r2SCAN meta-GGA gives a (212)-oriented triclinic Fe13Ge2 surface (P-1) a workfunction of 4.67 eV.
r2SCAN+rVV10 predicts that a (001)-oriented β-Ag2Se surface has a workfunction of 5.31 eV.
r2SCAN+rVV10 predicts that a (310)-oriented cubic Ti3CBi surface (Pm-3m) has a workfunction of 3.70 eV.
r2SCAN+rVV10 predicts that a (010)-oriented monoclinic Zr2CuGa3 surface (Cm) has a workfunction of 4.45 eV.